Computed values

* reaction HfCpCl3* + H* → HfCl3* + CpH* on Si-terminated HfSi(210) (axes b < c < a): harmonic transition-state theory on r2SCAN+rVV10//rev-vdW-DF2 (remark: the same calculation in rev-vdW-DF2 missed its lab check on barriers; only an estimate, as no saddle converged) log10 of the forward rate constant in s⁻¹ (200 °C, per site at unit coverages) -13.1, log10 of the forward rate constant in s⁻¹ (300 °C, per site at unit coverages) -8.6, log10 of the forward rate constant in s⁻¹ (400 °C, per site at unit coverages) -5.4, log10 of the backward rate constant in s⁻¹ (300 °C, per site at unit coverages) -2.9
* chd* → cyclo[CH2CHCHCHCHCH]* + H* on the (110) facet of Mo precovered with 10.7 O per square nanometre, 1.12 nm² cell, chd: 1,3-cyclohexadiene: harmonic transition-state theory on rev-vdW-DF2 (remark: this method missed its lab check on clean surfaces' barriers; the layer rearranges into a higher form than its reference, and a lower one may exist; the layer has a lower arrangement that the search missed; may be too fast, as any rise to the separated fragments isn't counted) log10 of the forward rate constant in s⁻¹ (200 °C) 10.4, log10 of the forward rate constant in s⁻¹ (300 °C) 10.8, log10 of the forward rate constant in s⁻¹ (400 °C) 11.1
* transfer of one hydrogen atom from CH3CH2OH* to the surface, leaving CH3CHOH*, on Rh(111) initially covered with 1.9 Cp rings/nm², surface cell area 1.57 nm²: harmonic transition-state theory on RPBE//rev-vdW-DF2 (remark: the reactant is unbound in this method, so this means little) log10 of the forward rate constant in s⁻¹ (200 °C) 6.6, log10 of the forward rate constant in s⁻¹ (300 °C) 7.7, log10 of the forward rate constant in s⁻¹ (400 °C) 8.5
* surface reaction IrF2_ads → IrF_ads + F_ads on single-crystal Ir(100): harmonic transition-state theory on r2SCAN+rVV10//rev-vdW-DF2 (remark: the same calculation in rev-vdW-DF2 missed its lab check on barriers) log10 of the forward rate constant in s⁻¹ (200 °C) 11.4, log10 of the forward rate constant in s⁻¹ (300 °C) 11.6, log10 of the forward rate constant in s⁻¹ (400 °C) 11.7, log10 of the backward rate constant in s⁻¹ (300 °C, per site at unit coverages) 4.8